We ran LAK + Landauer transport on Mo at the Σ3 (111)[1-10] symmetric tilt grain boundary (coherent twin) in fcc Ir (substituting for Ir, 3.12 solute atoms per nm²) (remark: the same calculation in r2SCAN missed its lab check on pure metals' clean boundaries; may not be converged) and found that its specific resistance added to the clean boundary's is 0.185 fΩ m², its specific resistance is 0.284 fΩ m², its mean electron reflection probability is 34.5 % and its Landauer conductance per area is 1.214 ×10¹⁵ S/m².